Computed values

[RPBE] a 5-atom Ru cluster on bare TiN(100), lowest form found, unreacted with the surface (remark: the same calculation in r2SCAN+rVV10 missed its lab check): energy released per atom when isolated adatoms aggregate into the cluster (positive if exothermic) = 1.11 eV, energy cost of splitting off one atom as an isolated adatom = 2.14 eV, E_f/atom, referenced to the bulk metal = 1.72 eV, binding energy per atom relative to free atoms (positive = bound) = 4.26 eV, E_3 + E_2 − E_N (adsorbed clusters, N the total number of atoms) = 2.53 eV
[rev-vdW-DF2] Ta_3 cluster on Si(100)-(2×1) with H on both dimer atoms, one apiece, lowest form found, including any reaction with the surface (remark: the same calculation in r2SCAN+rVV10 missed its lab check; it reacts with the surface, and a lower structure may well be missing): energy released per atom when isolated adatoms aggregate into the cluster (positive if exothermic) = 1.42 eV, E_f/atom, referenced to the bulk metal = 1.82 eV, binding energy per atom relative to free atoms (positive = bound) = 6.44 eV
[HSE06+D3(BJ)//r²SCAN+rVV10] Ti_2 on clean α-Al2O3(0001), lowest form found, unreacted with the surface (remark: the same calculation in r2SCAN+rVV10 missed its lab check): energy released per atom when isolated adatoms aggregate into the cluster (positive if exothermic) = 0.24 eV, energy cost of splitting off one atom as an isolated adatom = 0.48 eV, binding energy per atom relative to free atoms (positive = bound) = 3.61 eV
[rev-vdW-DF2] Ni_6 cluster on low-cristobalite SiO2(101) with 4.9 single silanol groups per square nanometre, lowest form found, unreacted with the surface (remark: the same calculation in r2SCAN+rVV10 missed its lab check; may include a change of the surface itself; rests on an intact structure that is metastable against reacting with the surface; the program warned about an electronic state): energy released per atom when isolated adatoms aggregate into the cluster (positive if exothermic) = 1.31 eV, energy cost of splitting off one atom as an isolated adatom = 1.73 eV, E_f/atom, referenced to the bulk metal = 2.07 eV, binding energy per atom relative to free atoms (positive = bound) = 2.81 eV, E_4 + E_2 − E_N (adsorbed clusters, N the total number of atoms) = 2.54 eV, E_3 + E_3 − E_N (adsorbed clusters, N the total number of atoms) = 2.66 eV
[r²SCAN+rVV10] 2-atom Rh cluster on θ-TaN(0001) with a full layer of NH in the sites of the next N, lowest form found, unreacted with the surface (remark: this method missed its lab check; rests on an intact structure that is metastable against reacting with the surface; the program warned about an electronic state; the slab's magnetism may be an artefact; an idealized termination): energy released per atom when isolated adatoms aggregate into the cluster (positive if exothermic) = 0.36 eV, energy cost of splitting off one atom as an isolated adatom = 0.72 eV, E_f/atom, referenced to the bulk metal = 3.61 eV, binding energy per atom relative to free atoms (positive = bound) = 2.18 eV
[HSE06+D3(BJ)//r²SCAN+rVV10] a 4-atom Ti cluster on monolayer WSe2, lowest form found, unreacted with the surface (remark: the same calculation in r2SCAN+rVV10 missed its lab check): energy released per atom when isolated adatoms aggregate into the cluster (positive if exothermic) = 1.03 eV, binding energy per atom relative to free atoms (positive = bound) = 2.57 eV, E_2 + E_2 − E_N (adsorbed clusters, N the total number of atoms) = 2.34 eV
[r²SCAN+rVV10] 3-atom Ta cluster on the Ru(0001) surface, lowest form found, unreacted with the surface (remark: this method missed its lab check): energy released per atom when isolated adatoms aggregate into the cluster (positive if exothermic) = -0.09 eV, energy cost of splitting off one atom as an isolated adatom = -0.05 eV, E_f/atom, referenced to the bulk metal = 0.34 eV, binding energy per atom relative to free atoms (positive = bound) = 7.96 eV